Simulation summary

1. reaction Ru(cymene)(chd)(g) + 43 O3(g) → Ru(s) + 16 CO2(g) + 43 O2(g) + 11 H2O(g), chd: 1,3-cyclohexadiene, cymene: p-cymene: r²SCAN+rVV10//rev-vdW-DF2 (remark: this method missed its lab check, putting depositions too far uphill) electronic reaction energy -165.10 eV, reaction free energy with each gas at 1 bar (200 °C) -182.56 eV, reaction free energy with each gas at 1 bar (300 °C) -186.35 eV, reaction free energy with each gas at 1 bar (400 °C) -190.04 eV
2. overall reaction RhH(CO)4 (g) + 2 H2O2 (g) → Rh (s) + 4 CO2 (g) + 5/2 H2 (g): optB88-vdW//rev-vdW-DF2 (remark: this method missed its lab check, putting depositions too far uphill) electronic reaction energy -7.67 eV, reaction free energy with each gas at 1 bar (200 °C) -9.61 eV, reaction free energy with each gas at 1 bar (300 °C) -9.94 eV, reaction free energy with each gas at 1 bar (400 °C) -10.26 eV
3. reaction MoF5(g) → 1/6 Mo(s) + 5/6 MoF6(g): r²SCAN+rVV10//rev-vdW-DF2 (remark: this method missed its lab check, putting depositions too far uphill) electronic reaction energy -0.43 eV, reaction free energy with each gas at 1 bar (200 °C) -0.06 eV, reaction free energy with each gas at 1 bar (300 °C) 0.01 eV, reaction free energy with each gas at 1 bar (400 °C) 0.08 eV
4. reaction Ir(MeCp)(cod)(g) + 75/2 N2O(g) → Ir(s) + 14 CO2(g) + 75/2 N2(g) + 19/2 H2O(g), cod: 1,5-cyclooctadiene: r²SCAN+rVV10//rev-vdW-DF2 (remark: this method missed its lab check, putting depositions too far uphill) electronic reaction energy -92.70 eV, reaction free energy with each gas at 1 bar (200 °C) -110.78 eV, reaction free energy with each gas at 1 bar (300 °C) -114.20 eV, reaction free energy with each gas at 1 bar (400 °C) -117.68 eV